Computed values

Within hybrid DFT (HSE06), a defect pair of F at the O position and B at the Be position in wurtzite beryllium monoxide (remark: B_Be–F_O(-4) can rearrange into a lower defect; B_Be–F_O(-4) may not be converged; B_Be–F_O can rearrange into a lower defect) is found to have a binding energy E_b for B_Be³⁻ + F_O¹⁻ -> (B_Be-F_O)⁴⁻ (positive means attraction) of 2.09 eV.